compound, symmetry, theory, electron band mass [mₑ]
spinel CdY2Se4, Fd-3m, PBE, 0.15